Computed values

LuGaSe2 (Pm) by mBEEF (remark: doubtful: it includes the strain energy of another functional's geometry) -> enthalpy of formation -1.2 eV atom⁻¹
Mg2Zn4Se3S2Te (P1) by PET-MAD-S 1.6 (machine-learned potential) -> compression modulus 57 GPa
Cu2InAlO4 (C2/m) by GGA-PBEsol -> average electron effective mass 0.52 m_0
MgZnO2 (P-6m2), +3% biaxial strain in the (10-10) plane, other dimensions held by r²SCAN -> mean NN distance 2.032 Å, shortest Mg nearest-neighbour distance 2.030 Å, longest Mg–neighbour distance in the first coordination sphere 2.202 Å